CoNiAl₂ (space group Cm) (lattice parameters set to PtNiAl₂ values) was studied in HSEsol, where its theoretical band gap equals 0.0 eV. Within ωB97X, ZnSiN₂ (space group R3m) is found to have a theoretical smallest valence-to-conduction band gap at the same k-point of 7.298 eV. Within GGA-PBEsol, ZnGdPtGe₂ (space group I4̄m2) is found to have a theoretical band gap of 0.0 eV. Within PET-MAD-S 1.6+D3(BJ) (machine-learned potential), ZnPInS₄ (space group Imma) is found to have a Hill shear modulus of 31.60 GPa, a polycrystalline Young's modulus (Hill) of 83.47 GPa, a ν_VRH of 0.321, a longitudinal sound velocity v_l (polycrystalline) of 5.425 km/s, a polycrystalline transverse sound velocity of 2.788 km/s and a Debye temperature (elastic) of 343.6 K. AuAsS2 (space group P-1) was studied in r2SCAN meta-GGA, where its polycrystalline transverse sound velocity equals 1.353 km/s and its Debye temperature (elastic) equals 154.0 K. Within GGA-PBEsol, SrS₂ (space group Immm) is found to have an average volume per atom of 26 A^3/atom. ordered Zn₀.₄Cd₀.₆Se₀.₄Te₀.₆ (space group Imm2) (at 2 gigapascals) was studied in DFT-LDA, where its theoretical smallest valence-to-conduction band gap at the same k-point equals 0.423 eV. Within GGA-PBEsol, C15 TaCr₂ (uniaxially strained by +2% along [111]) is found to have a DOS within ~0.2 eV of E_F of 1.007 states/eV per atom, an E_strain of 3.979 meV/atom and a uniaxial stress (tension positive) of 4.908 GPa.